DFT results

formula, space group, method, result
Mg4Pd2Sn5, P2/m, r²SCAN, spectral width of the hyperbolic regime 0.00 eV; average interband dielectric loss factor ε″ over the 800–2500 nm band 66
VMnFe, P3m1, r²SCAN, mean net atomic charge of V from Bader analysis 0.70 e; mean net atomic charge of Mn from Bader analysis -0.30 e; mean net atomic charge of Fe from Bader analysis -0.40 e